[DD-PBE0 on HSE06 geometries] monoclinic HfO2 (P21/c), Lu on Hf's site, charge +1, spin 1, about C1 symmetry, nucleus: O with 3 Hf at 2.05 to 2.17 Å, 3.86 Å from the atom with the most spin (remark: a lower, rearranged state exists): Fermi contact hyperfine coupling a_iso of ¹⁷O = -8.97 MHz, uniaxial hyperfine constant b of the oxygen-17 nucleus (A∥ = a + 2b) = -11.4 MHz, ¹⁷O C_Q = -2.30 MHz, site spin magnetisation (Voronoi-cell integration) = 0.136 electrons
[PBEsol on HSE06 geometries] sapphire (Al2O3), zirconium at the aluminum position neighboring calcium at the aluminum position, charge +1, spin 1/2, about C1 symmetry, nucleus: O with 4 Al at 1.86 to 1.98 Å, 2.61 Å from the atom with the most spin: Fermi contact hyperfine coupling a_iso of ¹⁷O = -2.40 MHz, uniaxial hyperfine constant b of the oxygen-17 nucleus (A∥ = a + 2b) = -7.16 MHz, ¹⁷O C_Q = 1.76 MHz, site spin magnetisation (Voronoi-cell integration) = 0.043 electrons